{"compound": "a-SiCN:H (39 at.% H, Si36N22C28H54)", "system": "reaction Si-CH3 + H2S → Si-SH + CH4 of one molecule with one Si-CH3 bond, scissile bond of 1.87 Å chosen to give a low-energy product, attacked Si center bearing 2 N and 2 C, departing C bearing 3 H and 1 Si, angled 109°, 110° and 114° from that bond", "method": "PBE0-D3(BJ) on r2SCAN+rVV10 geometries", "remark": "the glass is a bond-switching model", "computed Γ-point band gap of the cell before the molecule is introduced [eV]": 5.39, "computed supercell band gap at Γ with the unreacted molecule nearby [eV]": 5.37, "computed Γ-point band gap of the cell at the transition state [eV]": 4.80, "computed E_g (supercell, Γ, product state) [eV]": 5.37}
{"compound": "amorphous phosphosilicate with a 1:8 phosphorus-to-silicon atom ratio (represented by Si32P4O74)", "system": "reaction Si-O + HF → Si-F + H-O of one molecule with one Si-O bond, single reaction site picked for a low TS: breaking bond 1.62 Å, first shell of attacked Si 4 O, first shell of leaving O 2 Si, angle at leaving atom 132°", "method": "PBE0-D3(BJ) on r2SCAN+rVV10 geometries", "remark": "the glass is a bond-switching model", "computed Γ-point band gap of the cell before the molecule is introduced [eV]": 7.85, "computed supercell band gap at Γ with the unreacted molecule nearby [eV]": 7.89, "computed Γ-point band gap of the cell at the transition state [eV]": 7.83, "computed E_g (supercell, Γ, product state) [eV]": 7.90}
{"compound": "SiOCN glass (H atomic fraction 11%, model stoichiometry Si40O40N18C10H14)", "system": "reaction Si-N + H2 → Si-H + H-N of one molecule with one Si-N bond, attack on Si with 2 O, 1 N and 1 C ligands, at one bond of length 1.73 Å selected for a low TS, leaving N bridging 3 Si at 107° and 135° relative to the bond", "method": "PBE0-D3(BJ) on r2SCAN+rVV10 geometries", "remark": "the glass is a bond-switching model; the highest of 2 saddles; the attacked bond doesn't fully break", "computed Γ-point band gap of the cell at the transition state [eV]": 5.92}
{"compound": "borophosphosilicate glass with three B and two P to 14 Si (modelled as Si28B6P4O75)", "system": "reaction P-O + H2 → P-H + H-O of one molecule with one P-O bond, at one 1.57 Å bond picked for a low product, with the attacked P bonded to 4 O, and the leaving O to 1 P and 1 Si at an angle of 163° to the bond", "method": "PBE0-D3(BJ) on r2SCAN+rVV10 geometries", "remark": "the glass is a bond-switching model; the highest of 2 saddles; the H passes by way of another atom; a higher saddle may lie on the way", "computed Γ-point band gap of the cell at the transition state [eV]": 6.06}